Simulation summary

Y6CmO12 [R-3]; DFT-HSE06; calculated direct gap Eg^dir: 1.88 eV; calculated Eg^SOC: 1.90 eV
Cu2SnCl6 [R3]; r2SCAN+rVV10; calculated direct gap Eg^dir: 1.00 eV; calculated Eg^SOC: 0.93 eV
Fr2Hf(BO3)2 [R-3m]; DFT-HSE06; calculated direct gap Eg^dir: 4.28 eV; calculated Eg^SOC: 4.28 eV; calculated smallest same-k valence-to-conduction gap with SOC: 4.28 eV
BaAgBiSe3 [P2_1/m]; DFT-HSE06; calculated direct gap Eg^dir: 1.65 eV; calculated Eg^SOC: 0.99 eV; calculated smallest same-k valence-to-conduction gap with SOC: 1.07 eV